DFT results

1. AlTiN2 in P4/mmm, tetragonal: SCAN (remark: doubtful: it includes the strain energy of another functional's geometry) mixing enthalpy with respect to Fm-3m AlN and Fm-3m TiN 183.0 meV atom⁻¹